Calculated properties

a-Ga₂O₃, quenched, defect-free, sample ID 6; r²SCAN ΔSCF (remark: such values missed their lab check; a learned potential made the glass); change in the mean binding-energy difference O 1s less Ga 2p (relative to crystalline β-Ga2O3) -0.05 eV
one V atom on free-standing monolayer 1H-WSe2 with two neighbouring Se vacancies in the upper face; HSE06+rVV10 on r²SCAN+rVV10 geometries (remark: not checked against measurements); barrier to pass through the sheet from where it lands (from above) 3.10 eV; barrier to pass through the sheet from where it lands (from below) 1.15 eV